First-principles data

monoclinic zirconium dioxide, Mg_Zr, net spin 1 μB at charge -1 and 0 μB at charge -2 / HISS (remark: one charge is never the lowest (negative U); such barriers missed their lab check, and real ones can be far lower) / classical electron capture barrier at charge -1 from the configuration coordinate diagram: 1.64 eV / Marcus barrier for conduction-band electron capture by the -1 charge state: 1.42 eV
4H-silicon carbide, (C_Si–v_Si) defect complex, on the hexagonal site of Si and the quasi-cubic site of Si, net spin 3 μB at charge -1 and 2 μB at charge -2 / hybrid DFT (HSE06) (remark: the spin is unsure; from an extrapolated curve; such barriers missed their lab check, and real ones can be far lower) / classical electron capture barrier at charge -1 from the configuration coordinate diagram: 0.20 eV